thermal ALD of CoSi2 on Co/Si-terminated CoSi2(110) from Co(Me-amd)2, then Si2Cl6, then H2, doses: 10 Pa for 2 s then 100 Pa for 10 s then 100 Pa for 10 s, with 5 s purges, Me-amd: N,N'-dimethylacetamidinate / a mean-field microkinetic model on rev-vdW-DF2 (worse than guessing on published processes) (remark: this model missed its lab check; the model has no sink for the precursor's carbon, so any that stays limits growth; self-limited growth, off the film's composition, with solid Si3N4 favoured) / net Co growth per cycle at 200 °C 0.56 atoms/nm² / net Si growth per cycle at 200 °C 0.56 atoms/nm²
Co(CO)3(NO)/O3 thermal ALD process for Co on Co(0001), doses: 10 Pa for 2 s then 100 Pa for 10 s, with 5 s purges / a mean-field microkinetic model on optB88-vdW//rev-vdW-DF2 (worse than guessing on published processes) (remark: this model missed its lab check; the growth of metal is probably false, as such processes give oxides; the model has no sink for the precursor's carbon, so any that stays limits growth; no growth of Co, with solid Co3O4 favoured; that may be false, as this functional puts deposition too far uphill) / net Co growth per cycle at 100 °C 0.00 atoms/nm²